First-principles data

| Crystal | Space group | Functional | Result |
|---|---|---|---|
| Ga2AlPAs2 | Imm2 | DFT-PBE | formation energy from the elements -0.42 eV per atom |
| PdPtGe | Amm2 | DFT-PBEsol | min. optical phonon freq. at Γ (imag. as negative) 56.77 1/cm |